bare TiN(100) slab, reaction Ru(PhEt)(Et-chd) → Ru(PhEt)* + Et-chd* (Ru(PhEt)(Et-chd) = (1-ethyl-1,4-cyclohexadiene)(ethylbenzene)ruthenium) at a full inhibitor layer of butanal (bound by butanal → C4H7O* + ½ H2; 5.6 per nm²), less one molecule per cell,, supercell area of 1.78 nm²; rev-vdW-DF2//r2SCAN+rVV10 (remark: not checked against measurements; a structure isn't fully relaxed; from a constrained structure, not a true saddle); apparent barrier (transition state vs. separated reactants): 4.67 eV; ΔE‡ (from the adsorbed state): 5.25 eV; transition-state destabilization by the inhibitor (positive if raised), inhibited minus uninhibited surface at their respective best sites: 4.28 eV
unsupported (110) slab of rutile SnO₂ (space group P42/mnm) containing 4 cation layers, zero adsorbate coverage; r2SCAN+rVV10 (remark: not checked against measurements); average bond length of 2-fold coordinated surface O: 1.98 angstrom; ⟨q_Bader⟩ of surface O_2c: -1.20 e; average bond length of 3-fold coordinated surface O: 2.07 angstrom; ⟨q_Bader⟩ of surface O_3c: -1.26 e